| Crystal | Space group | System | Theory | Remark | Formation energy [eV] |
|---|---|---|---|---|---|
| InAlN2 | Pmn21 | neutral In-on-Al antisite (site 2 of 2), 32-atom cell, from the pure elements | DFT-HSE06 | - | 3.12 |
| Pt7Al | Fm-3m | neutral vacancy on the platinum sublattice (V_Pt) (next to 2 Al and 10 Pt), 32-atom supercell, Al-rich conditions | PBEsol+SOC | - | 0.87 |
| TiW2 | I4/mmm | neutral vacancy on the titanium sublattice (V_Ti), 27-atom supercell, W-rich conditions | DFT-PBEsol | - | 4.28 |
| ordered RbMg0.5Zn0.5F3 | P4/mmm | neutral magnesium interstitial (Mg_i), pure-element reservoirs, 30-atom supercell | DFT-HSE06 | doubtful: it includes the strain energy of another functional's geometry | 2.11 |